Computed values

TaRhP (Pnma), (010) surface, 5.6 Å film by HSE06 => electron work function 4.60 eV
Pb3ZnSTe3 (Amm2), (010) surface, 11.8 Å film by HSE06 => average nearest-neighbor distance ⟨d_NN⟩ 2.729 Å, film thickness t from the outermost nuclear positions 10.91 Å, shortest interatomic distance 2.620 Å
TaLa₂N₃O (No. 71), (1 0 0) slab, 9.9 Å film by HISS => electron affinity (EA) 1.50 eV
Al₃Ru₂ (No. 139), substitutional silicon on the ruthenium site (Si_Ru), 1 in 10 by r2SCAN => energy of substitution 2.55 eV